| crystal | space group | functional | remark | net spin moment [μ_B/atom] |
|---|---|---|---|---|
| Zn2Al2S5 | C2 | DFT (r2SCAN) | - | 0.00 |
| scheelite-type SmAsO4 | - | DFT (r2SCAN) | 4f moments left out | 0.00 |